Simulation summary

PBE0-D3(BJ)//ωB97X-D3(BJ) predicts that the product complex of the gas-phase protolysis Ni(CH2CHCH2)Cp + CH3C(O)OH → Ni(CH3C(O)O)Cp + CH3CHCH2 (singlet state) (remark: not checked against measurements) has a relative enthalpy at 298 K (vs. separated reactants) of -44.3 kJ/mol.
HSE06 gives a regular O atom (as a self-trapping site) near the interface of SiO2 on the polar faces of 4H-SiC (d = 1.0 Å into a-SiO2 from interface 1, 4H-SiC(0001) Si face / a-SiO2, 2 Si nearest neighbors) (remark: one site in one model) a net spin moment of the cell at charge 0 of 0.00 μB.
HSE06 (partly with r²SCAN force constants) + T-matrix and Boltzmann transport predicts that a Na interstitial (Na_i) in ZB InP (+1 charge state, excluding phonon scattering by free carriers) (remark: the same calculation in r2SCAN missed its lab check on dopants that give free carriers; the defect's scattering is probably a little low) has a κ_ph (T = 300 K, n_def = 1 × 10¹⁷ cm⁻³) of 71.6 W m⁻¹ K⁻¹, a phonon thermal conductivity at 300 K and a defect density of 1 × 10¹⁸ cm⁻³ of 70.7 W m⁻¹ K⁻¹, a lattice heat conductivity for 1 × 10¹⁹ defects per cubic centimeter at 300 K of 63.4 W m⁻¹ K⁻¹, a lattice thermal conductivity at 300 K for a defect concentration of 1 × 10²⁰ cm⁻³ of 38.4 W m⁻¹ K⁻¹ and a lattice thermal conductivity (LTC) with 1 × 10^21 defects/cm^3 at T = 300 K of 17.1 W m⁻¹ K⁻¹.
HSE06 on r²SCAN geometries gives an O vacancy holding one H (charge 0; as H on metal; the missing O was bonded to 2 In and 1 Ga; nearest metals Ga at 1.8 Å, In at 2.3 Å, Zn at 2.9 Å, In at 3.0 Å and Ga at 3.1 Å) in low-density a-InGaZnO4 model with ρ = 4.75 g·cm⁻³ (remark: not checked against measurements; a learned potential made the glass; this form is never the stable one in HSE06) a root-mean-square width of the entire electron spin resonance spectrum arising from indium, gallium and hydrogen hyperfine interactions of 776.2 mT, a standard deviation σ of the entire In, Ga and H hyperfine pattern in ESR after removing the nucleus with the largest contribution of 21.6 mT and a spin participation number divided by the number of atoms in the cell (N ≈ 170) of 0.017.